Task: estimate the r²SCAN+rVV10 result for the short-circuited TiN(111)/Pca2_1-Hf0.5Zr0.5O2(001)/TiN(111) heterostructure with each electrode terminated by its Ti plane (8 cation planes thick, ordered alloy, rock-salt TiN strained to fit the film, abrupt single-domain model, polarization counted from cubic fluorite, polarized from bottom to top, with one O vacancy between cation planes 2 and 3 from the bottom, on a site that is threefold in the bulk, one per 79 Å², neutral cell, planes counted from the interface that the polarization points away from) (remark: not checked against measurements; the film became distorted at an interface).
Answer: density of states at the Fermi level in cation plane 7 0.058 per eV per cation and density of states at the Fermi level in cation plane 8 0.32 per eV per cation

Q: What does r²SCAN+rVV10 give for an orthorhombic (Pca2_1) Hf0.5Zr0.5O2(001) ferroelectric capacitor with Mo(110) electrodes at zero bias (8 cation planes thick, ordered alloy, bcc Mo strained to fit the film, single domain, polarization counted from cubic fluorite, with Ge in place of all the outermost cations at its top interface, polarized toward the top interface, planes counted from the interface that the polarization points away from) (remark: not checked against measurements; an interface reacted)?
A: The density of states at the Fermi level in cation plane 7 is 0.016 per eV per cation and the density of states at the Fermi level in cation plane 8 is 0.080 per eV per cation.